First-principles data

Sc2MoO6 (scandium molybdenum oxide) (space group P321) by r²SCAN => V/N 12 A^3/atom